First-principles data

amorphous InGaZnO4 (cooled at 3 K/ps), Zn atom (bonded to 4 O; 3.55 Å from the defect) at an O vacancy (charge 0; the missing O was bonded to 2 Ga and 1 Zn; nearest metals Ga at 1.4 Å, Zn at 1.4 Å, Ga at 2.1 Å, Zn at 3.5 Å and Zn at 3.6 Å) | LAK on r²SCAN geometries (remark: such values missed their lab check; a learned potential made the glass) | ⁶⁷Zn C_Q: 26.9 MHz